Calculated properties

| Crystal | Space group | Functional | Imaginary part of the dielectric constant due to interband transitions at 3 eV | Imaginary part of the dielectric constant due to interband transitions at 5 eV |
|---|---|---|---|---|
| YMn2C2 | Fddd | r2SCAN meta-GGA | 13 | 9.4 |